Calculated properties

At the r2SCAN level, ordered RhIn0.2Al0.8 in No. 123 shows a lattice parameter a of 2.972 angstrom, a unit-cell edge length c of 15.71 angstrom, a crystal density of 8.824 g/cm3 and a mean nearest-neighbour (NN) spacing of 2.583 angstrom. At the r2SCAN level, ordered Ba0.25Sr0.75Te in No. 65 shows a mean atomic volume of 39.3 Å³/atom.